Simulation summary

| crystal | symmetry | system | method | remark | substitutional energy [eV] |
|---|---|---|---|---|---|
| GeSi2N4 | No. 6 | In-on-Ge substitution (site 1 of 2), 1 in 4 | SevenNet-0 (machine-learned potential) | - | 3.0 |
| W3MoSSe7 | No. 156 | Bi-on-W substitution (site 3 of 3), 1 in 9 | PET-OMat-S (machine-learned potential) | doubtful: it includes the strain energy of another functional's geometry | 4.4 |